Computed values

Calculations on an O atom (bonded to 3 In and 1 Zn; 3.67 Å from the defect) at an O vacancy holding one H (charge -1; as H on metal; the missing O was bonded to 1 In and 3 Zn; nearest metals Zn at 1.8 Å, Zn at 2.0 Å, Zn at 2.2 Å, In at 2.7 Å and Zn at 3.0 Å) in a-In-Zn-O (cation ratio In:Zn = 1:5) with LAK on r2SCAN geometries (remark: such values missed their lab check; a learned potential made the glass; it may ionize in a larger cell; metals trap two of the electrons, and in HSE06 such forms are almost never as stable as charge +1; includes a lasting rearrangement of the glass) yield a quadrupole coupling C_Q of ¹⁷O of -2.12 MHz.